First-principles data

triclinic MoVLiO6 (space group P-1), (101) surface plane
functional: r2SCAN meta-GGA
E_surf: 0.30 J/m^2

orthorhombic AlGe2As (space group Pmm2)
functional: r²SCAN+rVV10
magnetic moment: 0.00 μ_B/atom

La3ScNi4 (space group Pmm2)
functional: r2SCAN meta-GGA
elastic shear modulus: 18 GPa
Young's modulus of elasticity: 50 GPa

orthorhombic Sc2BaSe4 (space group Pnma)
functional: r²SCAN+rVV10
elastic shear modulus: 36 GPa
Young's modulus of elasticity: 90 GPa

cubic Ni12VSi3 (space group Im-3m)
functional: GGA-PBEsol
bulk modulus B_0: 241 GPa

TbCu2In (space group Fm-3m)
functional: r2SCAN meta-GGA
remark: 4f moments left out
magnetic moment: 0.00 μ_B/atom

Hf4WC4N (space group I4/m)
functional: r²SCAN+rVV10
bulk modulus B_0: 281 GPa

Ba3HfO5 (space group I4/mcm)
functional: HSE06 hybrid DFT
theoretical minimum direct band gap: 4.21 eV